| compound | method | remark | log10 of the first-order rate coefficient at the high-pressure limit, in s⁻¹, at 200 °C | log10 of the first-order rate coefficient at the high-pressure limit, in s⁻¹, at 300 °C | log10 of the first-order rate coefficient at the high-pressure limit, in s⁻¹, at 400 °C |
|---|---|---|---|---|---|
| the gas-phase reaction BiH2(nPr) → BiH + C3H8 | transition-state theory on CCSD(T)//PBE0-D3(BJ) | not checked against measurements; the products need a change of spin | -2.9 | 0.0 | 2.0 |
| gas-phase reaction SnMe3(tBu) → SnHMe3 + Me2C=CH2 | transition-state theory on ωB97M-V//PBE0-D3(BJ) | not checked against measurements | -23.4 | -16.9 | -12.3 |
| gas-phase reaction Zn(OMe)2 → ZnH(OMe) + HCHO | transition-state theory on ωB97M(2)//PBE0-D3(BJ) | not checked against measurements | -5.0 | -1.8 | 0.4 |
| gas-phase reaction BH2(CF3) → BH + CHF3 | transition-state theory on ωB97M-V//PBE0-D3(BJ) | not checked against measurements | -31.6 | -23.7 | -18.1 |